{"formula": "rearranged form of fluorinated α-Al2O3(1-102), with terminal F and bridging F, after replacing 4.9 O per nm² by 2 F each", "case": "removal of one surface atom as AlF3(g), surface area of 1.22 nm² per cell", "xc": "rev-vdW-DF2//r2SCAN+rVV10", "remark": "not checked against measurements; a rebuilt layer, which a real surface needn't reach; an upper bound", "removal energy (at the easiest site found, with any ligands taken from the surface) [eV]": 3.01}
{"formula": "the aqueous cleavage of the Si-Cl bond of Si(SiH3)3-Cl (a cluster model of silicon after a halogen's etch) by acid hydrolysis with H3O⁺", "case": "no further explicit waters, etchant at 1 mol/L, direct path with no adduct", "xc": "LC-ωPBE-D3(BJ)/SMD//B3LYP-D4", "remark": "this method missed its lab check; with so few waters the barrier may be far off", "Gibbs energy barrier at 25 °C (largest rise from the reactants or any minimum reached first) [kJ/mol]": 196.4, "log10 of the Eyring rate per bond in s⁻¹ (25 °C, 1 mol/L of etchant)": -21.6}
{"formula": "amorphous In-Ga-Zn oxide (In:Ga:Zn = 1:1:4)", "case": "O atom (bonded to 1 Ga and 3 Zn; 2.86 Å from the defect) at interstitial H (charge -1; as a hydroxyl; nearest metals Zn at 2.3 Å, Zn at 2.5 Å, Zn at 2.5 Å, Zn at 2.6 Å and Zn at 2.9 Å)", "xc": "r2SCAN", "remark": "such values missed their lab check; a learned potential made the glass; metals trap two of the electrons, and in HSE06 such forms are almost never as stable as charge +1; includes a lasting rearrangement of the glass", "quadrupole coupling C_Q of ¹⁷O [MHz]": -2.82, "field-gradient asymmetry η": 0.51}
{"formula": "β-Ga2O3", "sg": "C2/m, no. 12", "case": "Hf–vacancy complex (Hf_Ga–V_Ga), first Ga site 4-coordinate by O, mean 1.84 Å, second Ga site 4-coordinate by O, mean 1.84 Å, spin-only moments 1 μB (charge -1) and 0 μB (charge -2), charge -2 in a higher-lying local minimum", "xc": "HSE06", "remark": "it has rearranged away from the named sites; one charge is never the lowest (negative U)", "mass-weighted displacement ΔQ between the charge states (-1/-2) [amu^½ Å]": 2.65, "largest displacement of an atom between the charge states (-1/-2) [Å]": 0.18}
{"formula": "amorphous In-Zn-O with In:Zn = 1:2", "case": "In atom (with a share of the trapped electrons; neighbours O at 2.09, 2.11 and 2.13 Å; nearest metal Zn at 2.74 Å; 1.59 Å from the defect) at an O vacancy (charge 0; the missing O was bonded to 2 In and 1 Zn; nearest metals In at 1.6 Å, Zn at 1.6 Å, In at 2.1 Å, Zn at 2.9 Å and Zn at 3.2 Å)", "xc": "r2SCAN", "remark": "a learned potential made the glass", "gain of s electrons in the atom's sphere (relative to the same atom without the defect)": 0.11}
{"formula": "Ru", "sg": "Fm-3m", "case": "under a constant hydrostatic pressure of 8 GPa, in tension along [111], other stresses relaxed, stress and strain counted from the hydrostatic state", "xc": "RPBE", "true tensile stress (at 1% tensile strain) [GPa]": 5.81, "true tensile stress (at 2.5% tensile strain) [GPa]": 14.0}
{"formula": "Co diffusion in Ir (bulk)", "xc": "PBEsol", "remark": "the same calculation in r2SCAN missed its lab check", "activation energy including any defect formation [eV]": 4.36}
{"formula": "clean Ta(110)", "case": "Cl atom (in ClW; bonded to W) of reacted WCl5 (split into ClW (on Ta) and 4 × Cl (on Ta)), 0.81 nm⁻² coverage", "xc": "PBEsol ΔSCF on r2SCAN+rVV10 geometries", "remark": "its lab check passed, but had no case like this; other products may be lower", "core-level Cl 2p3/2 binding energy (from the Fermi level, calibrated to one measured line) [eV]": 198.29}
{"formula": "polar orthorhombic (Pca21) ZrO2 with Sc on 3.12% of the cation sites and H on 1.56% of the anion sites", "case": "stress-free, one quasi-random Zr31ScO63H cell", "xc": "r2SCAN+rVV10", "mean Born effective charge of Sc [e]": 3.93, "mean Born effective charge of Zr [e]": 5.36, "mean Born effective charge of O [e]": -2.69, "mean Born effective charge of H [e]": -0.99}
{"formula": "Pb2ZrTiO6", "sg": "R3m, no. 160", "case": "substitutional Li impurity at the Zr site, Δμ_i = 0 for all elements, relative to the elemental phases", "xc": "rev-vdW-DF2 with HSE06 band edges", "remark": "not checked against measurements", "formation energy with Fermi level in mid gap [eV]": 4.71, "most stable charge with Fermi level in mid gap [e]": -3}
{"formula": "TiAl", "sg": "P4/mmm", "case": "L10 structure, in tension along [101], other stresses relaxed", "xc": "r2SCAN", "remark": "run without spin, though a magnetic state lies lower at the highest stress", "transverse strain (perpendicular to the load and to [010], at 1% tensile strain) [%]": 0.1, "transverse strain (perpendicular to the load and to [010], at 2.5% tensile strain) [%]": 0.4, "transverse strain (perpendicular to the load and to [010], at 5% tensile strain) [%]": 0.9, "transverse strain (perpendicular to the load and to [010], at 7.5% tensile strain) [%]": 1.2, "transverse strain (perpendicular to the load and to [010], at 10% tensile strain) [%]": 1.5, "transverse strain (perpendicular to the load and to [010], at 12.5% tensile strain) [%]": 1.8}
{"formula": "galena (PbS)", "sg": "Fm-3m, no. 225", "case": "substitutional F impurity at the S site, Δμ_i = 0 for all elements, relative to the elemental phases", "xc": "HSE06", "remark": "not checked against measurements", "formation energy with Fermi level in mid gap [eV]": -2.09, "most stable charge with Fermi level in mid gap [e]": 1, "formation energy with Fermi level at valence band top (charge +1) [eV]": -2.49}